First-principles data

At the r2SCAN+rVV10 level, MgBeGe₂P₃Sb [P1] shows a calculated bandgap energy of 0.88 eV.